1. AgCu3O2 [R-3m], (02-21) surface, ending in O over AgCu3, from the bulk band edges: DFT (r2SCAN) electron affinity (EA) 4.2 eV
2. Sr2InIrO6 double perovskite, (011)-oriented surface, O-terminated, with Sr beneath and, on the other side, terminated by 2 In, with O beneath: DFT (r2SCAN) mean E_surf 1.23 J/m^2, average isotropic surface stress (positive = tensile) 0.6 N/m
3. YScO3 [Ibca], Zr_Y defect, site multiplicity 8, Wyckoff letter e, coordinates 0 0.25 0.04: hybrid DFT (HSE06) charge-state transition level (3-/2-) referenced to the VBM 5.55 eV, charge-state transition level (3-/2-) under the CBM 0.09 eV
4. tetragonal SrHfO3 [I4/mcm], Va_Hf defect, under the most favorable growth conditions for the defect: r2SCAN with HSE06 band edges (remark: The perfect crystal gains by a distortion that a defect or a carrier set off in another calculation, so it is probably unstable at 0 K, and these numbers are for the undistorted form) defect formation energy at mid-gap 1.64 eV
5. MgNi2O4 [I41/a], Va_Mg^{0} defect, at the Mg-rich extreme: r2SCAN+U total magnetic moment change ΔM -2 μB
6. Nb2S9 [P-1]: r2SCAN+rVV10 volume 22 Å³ per atom
7. Gd2BiO2 [I4/mmm]: DFT (r2SCAN) E_form -2.9 eV atom⁻¹
8. ScFe2Si2 [Pbcm], (100)-oriented surface, Si-terminated, with Fe beneath, from the bulk band edges: DFT (r2SCAN) electron affinity (EA) 4.9 eV
9. NbRhPt4 [Cmmm], (001)-oriented surface, RhPt2-terminated, with NbPt2 beneath and, on the other side, NbPt2-terminated, with RhPt2 beneath: DFT (r2SCAN) mean E_surf 2.29 J/m^2, average isotropic surface stress (positive = tensile) 2.9 N/m
10. PbVSbO6 [P312], Va_Pb defect: r2SCAN with HSE06 band edges (remark: further charges may be stable; The perfect crystal gains by a distortion that a defect or a carrier set off in another calculation, so it is probably unstable at 0 K, and these numbers are for the undistorted form) charge-state transition level (2-/2+) referenced to the VBM 0.33 eV, charge-state transition level (2-/2+) under the CBM 1.28 eV
11. MgBeSi2P4 [I-4], (101) surface, ending in half a plane of Mg over P and Si, from the bulk band edges: DFT (r2SCAN) electron affinity (EA) 3.9 eV
12. defect chalcopyrite ZnAl2Se4, Va_Al defect, site 2b, x/a = 0, y/b = 0, z/c = 0.5: r2SCAN with HSE06 band edges emission bandwidth at room temperature for electron capture by a center of charge -2 0.34 eV
13. PrBO3 [Pnma], interstitial O, in the growth that favours it most: r2SCAN with HSE06 band edges (remark: further charges may be stable) defect formation energy at mid-gap 1.24 eV
14. zircon-type TbPO4, O_i defect: r2SCAN with HSE06 band edges unpaired electron number in the q = +1 state 1, unpaired electron number in the q = 0 state 0.00, unpaired electron number in the q = -1 state 1, unpaired electron number in the q = -2 state 0.00
15. SrB2H6 [R3m]: r2SCAN+rVV10 minimum boron–hydrogen bond distance d_min 1.23 Å, minimum strontium–hydrogen bond distance d_min 2.66 Å
16. Ti3MoC4 [R-3m], (0001)-oriented surface, terminated by a half-occupied layer of Mo, with C beneath: DFT (r2SCAN) outward displacement of the outermost Mo atoms relative to the slab centre -0.29 Å
17. 6H-Ba3InRu2O9: DFT (r2SCAN) E_form -2.2 eV atom⁻¹
18. CaV2O4 [C2221], (130) surface, ending in CaO over 2 O: r2SCAN+U specific surface energy 1.1 J/m^2
19. Pd5In3 [Pbam], (100)-oriented surface, Pd-terminated, with In beneath: DFT (r2SCAN) work function Φ 4.3 eV
20. rhombohedral BaBiO3 [R-3]: DFT (r2SCAN) E_above_hull 0.0 meV/atom, energy of cohesion 4.56 eV atom⁻¹, density 7.90 g/cm^3, heat of formation with spin-orbit effects included -1.896 eV atom⁻¹ [measured: BaBiO3 (orthorhombic): density 7.88 g/cm³]
21. MoPt3Si4 [Pnma], (001)-oriented surface, Si-terminated, with Pt beneath: DFT (r2SCAN) mean tensile surface stress (τ11 + τ22)/2 1.7 N/m
22. SrCa5O6 [C2/m], Li_Sr defect: DD-RSH-CAM charge-state transition level (-/0) referenced to the VBM 1.79 eV, charge-state transition level (-/0) under the CBM 5.12 eV
23. BaCoN3 [C2/m], (11-1)-oriented surface, N-terminated, with N and N beneath, from the bulk band edges: DFT (r2SCAN) electron affinity (EA) 2.7 eV
24. Hg2CdZnS4 [I-42m], Cr on Zn's site: r2SCAN with HSE06 band edges (remark: further charges may be stable) unpaired electron number in the q = +2 state 2, unpaired electron number in the q = +1 state 3, unpaired electron number in the q = 0 state 4